Computed values

HSE06 gives the (001) surface of NaHF2 in Pnnm (8.6 Å film) a calculated VBM–CBM gap of 8.57 eV. PBEsol predicts that the (100) facet of SnAu₂Ba₂ in Immm (slab thickness = 9.5 Å) has a calculated VBM–CBM gap of 0.00 eV. r2SCAN gives a neutral missing Al atom (site 1 of 3) in Al₃In₄As₄Sb₃ in Imm2 (vs. pure elements, 28 atoms/cell) (remark: doubtful) an E_f of 3.16 eV. HSE06+D3(BJ) gives kermesite (Sb2OS2) in P-1 a calculated direct band gap of 1.905 eV.